crystal, system, functional, remark, result
a-InGaZnO4 at a low density of 5.24 g/cm³, "O atom (neighbours Ga at 1.83 Å (which has 4 O), Ga at 1.89 Å (4 O), Zn at 1.94 Å (4 O)), pristine structure from quench run 4, 1 eV line broadening, absolute energy scale set by the measured peak of ZnO", LAK with a full core hole on r2SCAN geometries, such values missed their lab check; a learned potential made the glass, O K-edge XANES onset energy at σ = 0.25 Mb 532.67 eV; normalized first moment of the O K-edge XAS spectrum over 528–548 eV 538.69 eV; energy of the absorption maximum in the single-peaked O K-edge spectrum 536.2 eV
amorphous In-Ga-Zn oxide (In:Ga:Zn = 5:1:3), "O atom (neighbours Zn at 1.92 Å (which has 4 O), Ga at 1.94 Å (5 O), In at 2.19 Å (5 O), In at 2.35 Å (6 O); 3.21 Å from the defect) at an O vacancy (charge +2; the missing O was bonded to 1 Ga and 2 Zn; nearest metals Zn at 2.4 Å, Ga at 2.5 Å, Zn at 2.7 Å, Zn at 3.0 Å and Zn at 3.4 Å), 1 eV broadening, energy scale calibrated to ZnO's measured peak", r2SCAN with a full core hole, such values missed their lab check; a learned potential made the glass; includes a lasting rearrangement of the glass, O K-edge XANES onset energy at σ = 0.25 Mb 531.99 eV; normalized first moment of the O K-edge XAS spectrum over 528–548 eV 538.54 eV; energy of the 1st of 3 peaks in the oxygen K-edge X-ray absorption spectrum 534.2 eV; O K-edge NEXAFS peak energy (2nd peak out of 3) 536.4 eV; energy position of peak 3 of 3 in the O K-edge absorption spectrum 538.1 eV
amorphous In-Ga-Zn oxide (In:Ga:Zn = 2:1:2), "O atom (neighbours Zn at 2.03 Å (which has 4 O), In at 2.09 Å (5 O), In at 2.12 Å (5 O), In at 2.34 Å (6 O); 2.43 Å from the defect) at an O vacancy (charge +2; the missing O was bonded to 2 In and 2 Zn; nearest metals In at 2.4 Å, Zn at 2.7 Å, In at 2.8 Å, Zn at 3.2 Å and In at 3.6 Å), 1 eV broadening, energy scale calibrated to ZnO's measured peak", r2SCAN with half a core hole, such values missed their lab check; a learned potential made the glass; includes a lasting rearrangement of the glass, O K-edge XANES onset energy at σ = 0.25 Mb 531.49 eV; normalized first moment of the O K-edge XAS spectrum over 528–548 eV 538.46 eV; energy of the 1st of 3 peaks in the oxygen K-edge X-ray absorption spectrum 534.9 eV; O K-edge NEXAFS peak energy (2nd peak out of 3) 537.3 eV; energy position of peak 3 of 3 in the O K-edge absorption spectrum 545.9 eV